Computed values

formula, space group, case, method, remark, result, expt.
ZnCd3TeSe3, R3m, -, Stillinger-Weber (force field), -, volume per atom 27.9 A^3/atom, -
HfVO4, P-421m, "(100) surface, 4.7 Å film", DFT (PBEsol), -, net spin moment 0.17 μB per atom, -
Ge₂HfPt (100) surface, #31, 5.7-Å-thick slab, DFT (PBE), doubtful: it includes the strain energy of another functional's geometry, surface energy σ 1.28 J m⁻², -
alpha-ErLiO₂ (001) surface, -, 7.8-Å-thick slab, DFT (PBE), -, maximum atom-resolved spin moment 2.896 Bohr magnetons, -
AgBiS2, R-3m, -, DFT (PBEsol), -, lattice parameter a 3.990 Å; lattice parameter c 18.47 Å; density ρ 7.452 g/cc; mean nearest-neighbor separation 2.744 Å; shortest interatomic distance d_min 2.717 Å, "a = 4.07, c = 19.06 Å (β, matildite); AgBiS2 (matildite, P-3m1): density = 6.9 g/cm³ (measured density)"
FeSi-type AlPt (001) surface, -, 9.8-Å-thick slab, PW91, doubtful: it includes the strain energy of another functional's geometry, surface energy σ 1.49 J m⁻², -
AlCTi₂ MAX phase, #194, "Mn_{Ti}, substitution level 1/16", DFT (PBEsol), -, substitution energy 1.37 eV, -
Ga₃In₂P₅ (010) surface, #8, 4.0-Å-thick slab, HSE06@PBE, -, calculated minimum direct energy gap 2.689 eV, "Ga0.6In0.4P (alloy, F-43m): band gap = 1.85 eV (approximate, 30-35 nm film made by In ion implantation into GaP(111) and annealing)"
caesium chloride, -, "(110)-oriented slab, ~8 Å thick, outermost Cs replaced by Tl", DFT (PBE), -, ionisation energy 6.04 eV, -
Cu₃In₂O₆Sc (010) surface, #12, 4.9-Å-thick slab, DFT (PBEsol), -, calculated minimum direct energy gap 0.833 eV, -
3C-gallium monophosphide, -, -, DFT (PBE), -, lattice parameter a 5.510 Å; density ρ 3.998 g/cc; mean nearest-neighbor separation 2.386 Å; average distance d_avg from Ga to the 4 nearest atoms 2.386 Å, "a = 5.451 Å (zincblende, 300 K), density = 4130 kg/m³ (cubic -43m)"
NNaSn (11-20) surface, #186, 10.0-Å-thick slab, DFT-LDA, -, ionisation energy 3.63 eV, -